Simulation summary

Formula	Symmetry	System	Theory	max. displacement of host atoms [Å]
rock-salt HfN	-	neutral interstitial nitrogen, supercell of 32 atoms	GGA-PBE	0.330
WO2	P63/mmc	neutral W interstitial, 24-atom cell	rev-vdW-DF2	0.853
hexagonal AgLa₃S₇Si	No. 173	neutral interstitial lanthanum, supercell of 24 atoms	r²SCAN	1.124
alpha-Cl₂Mg	No. 166	neutral oxygen in an interstitial position, biaxially strained by +2% in the (0001) plane, cell of 36 atoms	PBE+D3(BJ)	0.784
Cd4Zn2S3Se3	P3m1	neutral Se interstitial, 36-atom cell	GGA-PBE	1.263
trigonal In₄SSe₃	No. 156	neutral interstitial selenium, supercell of 32 atoms	PBE+D3(BJ)	1.684
hexagonal C₂SiTi	No. 186	neutral interstitial carbon, supercell of 32 atoms	GGA-PBE	0.513
monoclinic CGe₃Si₂	No. 8	neutral silicon vacancy (next to 1 C), supercell of 36 atoms	GGA-PBEsol	0.440